Computed values

With TPSS, we obtain for rhombohedral Li16Nb2N8O (R-3, rhombohedral) (remark: doubtful: it includes the strain energy of another functional's geometry) a formation energy of -0.89 eV atom⁻¹. With DFT (PBEsol), we obtain for Al8BGe5 (R-3m) a formation energy of 0.21 eV atom⁻¹.